HSE06 on r2SCAN geometries gives an O atom (bonded to 2 Ga and 1 Zn at 1.80 to 1.99 Å) in a-InGaZnO4 (cooling rate 3 K/ps) (defect-free, melt-quenched sample 4) (remark: such values missed their lab check; a learned potential made the glass) a ¹⁷O NMR quadrupolar coupling parameter C_Q of 5.30 MHz.